Simulation summary

| Compound | Symmetry | System | Theory | Remark | Result |
|---|---|---|---|---|---|
| Ba₂MgS₃ | #62 | n-type conduction | r2SCAN + spin-orbit coupling | - | Seebeck coefficient at 300 K (doping 1e+18 per cm³) -405 μV/K; Seebeck coefficient at 300 K (doping 1e+19 per cm³) -215 μV/K; Seebeck coefficient at 300 K (doping 1e+20 per cm³) -68 μV/K |
| CdSbP | #5 | n-type conduction | HSE06 + spin-orbit coupling | - | Seebeck coefficient at 300 K (doping 1e+18 per cm³) -356 μV/K; Seebeck coefficient at 300 K (doping 1e+19 per cm³) -171 μV/K; Seebeck coefficient at 300 K (doping 1e+20 per cm³) -62 μV/K |
| Cs₂LiPO₄ | #36 | n-type conduction | HSE06 + spin-orbit coupling | - | Seebeck coefficient at 300 K (doping 1e+18 per cm³) -388 μV/K; Seebeck coefficient at 300 K (doping 1e+19 per cm³) -199 μV/K; Seebeck coefficient at 300 K (doping 1e+20 per cm³) -60 μV/K |
| Ca₃Te₂S | #164 | holes | HSE06 + spin-orbit coupling | - | Seebeck coefficient at 300 K (doping 1e+18 per cm³) 382 μV/K; Seebeck coefficient at 300 K (doping 1e+19 per cm³) 196 μV/K; Seebeck coefficient at 300 K (doping 1e+20 per cm³) 67 μV/K |
| Ca₂Zn₂As₃ | #12 | holes | r2SCAN + spin-orbit coupling | The undoped crystal's own electrons and holes change the coefficient by 10 μV/K or more up to 10¹⁸ per cm³ at 600 K and up to 10¹⁹ at 900 K, and the second set's often at heavier doping and lower temperature too. Those values hang on the gap, and on giving electrons and holes the same relaxation time. r2SCAN usually makes a gap too narrow. HSE06 gives these bands a gap of 0.80 eV | Seebeck coefficient at 300 K (doping 1e+18 per cm³) 483 μV/K; Seebeck coefficient at 300 K (doping 1e+19 per cm³) 287 μV/K; Seebeck coefficient at 300 K (doping 1e+20 per cm³) 106 μV/K; Seebeck coefficient at 300 K (doping 1e+21 per cm³) 11 μV/K |
| Sr₈Sb₄OF₂ | #139 | n-type conduction | r2SCAN + spin-orbit coupling | - | Seebeck coefficient at 300 K (doping 1e+18 per cm³) -372 μV/K; Seebeck coefficient at 300 K (doping 1e+19 per cm³) -196 μV/K; Seebeck coefficient at 300 K (doping 1e+20 per cm³) -88 μV/K; Seebeck coefficient at 300 K (doping 1e+21 per cm³) -20 μV/K |
| Ba2SrSnS4 | Imma | electrons | HSE06 + spin-orbit coupling | - | Seebeck coefficient at 300 K (doping 1e+18 per cm³) -402 μV/K; Seebeck coefficient at 300 K (doping 1e+19 per cm³) -214 μV/K; Seebeck coefficient at 300 K (doping 1e+20 per cm³) -96 μV/K; Seebeck coefficient at 300 K (doping 1e+21 per cm³) -43 μV/K |
| wurtzite-derived Mg₂PN₃ | - | holes | r2SCAN + spin-orbit coupling | - | Seebeck coefficient at 300 K (doping 1e+18 per cm³) 604 μV/K; Seebeck coefficient at 300 K (doping 1e+19 per cm³) 406 μV/K; Seebeck coefficient at 300 K (doping 1e+20 per cm³) 216 μV/K; Seebeck coefficient at 300 K (doping 1e+21 per cm³) 72 μV/K |
| Sr₂GeTe₂S₂ | #11 | n-type conduction | r2SCAN + spin-orbit coupling | The undoped crystal's own electrons and holes change the coefficient by 10 μV/K or more up to 10¹⁹ per cm³ at 900 K, and the second set's often at heavier doping and lower temperature too. Those values hang on the gap, and on giving electrons and holes the same relaxation time. r2SCAN usually makes a gap too narrow. HSE06 gives these bands a gap of 0.99 eV | Seebeck coefficient at 300 K (doping 1e+18 per cm³) -420 μV/K; Seebeck coefficient at 300 K (doping 1e+19 per cm³) -228 μV/K; Seebeck coefficient at 300 K (doping 1e+20 per cm³) -78 μV/K; Seebeck coefficient at 300 K (doping 1e+21 per cm³) -35 μV/K |
| MgRuSn₄ | #140 | n-type conduction | r2SCAN + spin-orbit coupling | The undoped crystal's own electrons and holes change the coefficient by 10 μV/K or more up to 10²¹ per cm³ at 300 K, up to 10²¹ at 600 K and up to 10²¹ at 900 K, and the second set's often at heavier doping and lower temperature too. Those values hang on the overlap, and on giving electrons and holes the same relaxation time. HSE06 gives these bands no gap | Seebeck coefficient at 300 K (doping 1e+18 per cm³) -1 μV/K; Seebeck coefficient at 300 K (doping 1e+19 per cm³) -2 μV/K; Seebeck coefficient at 300 K (doping 1e+20 per cm³) -6 μV/K; Seebeck coefficient at 300 K (doping 1e+21 per cm³) -26 μV/K |
| Ba₂Cu₂S₃ | #12 | n-type conduction | HSE06 + spin-orbit coupling | - | Seebeck coefficient at 300 K (doping 1e+18 per cm³) -451 μV/K; Seebeck coefficient at 300 K (doping 1e+19 per cm³) -257 μV/K; Seebeck coefficient at 300 K (doping 1e+20 per cm³) -95 μV/K; Seebeck coefficient at 300 K (doping 1e+21 per cm³) -23 μV/K |
| ZrCuSiAs-type LaZnAsO | - | holes | HSE06 + spin-orbit coupling | - | Seebeck coefficient at 300 K (doping 1e+18 per cm³) 449 μV/K; Seebeck coefficient at 300 K (doping 1e+19 per cm³) 262 μV/K; Seebeck coefficient at 300 K (doping 1e+20 per cm³) 129 μV/K; Seebeck coefficient at 300 K (doping 1e+21 per cm³) 42 μV/K |